First-principles data

Cd7 S4 Se2 Te1 [Cm] by HSE06 → density 5.139 g/cm³, mean distance to the nearest neighbour 2.586 Å, lattice constant a 30.59 Å, lattice constant b 4.282 Å, lattice constant c 6.044 Å, β of the conventional cell 101.4 °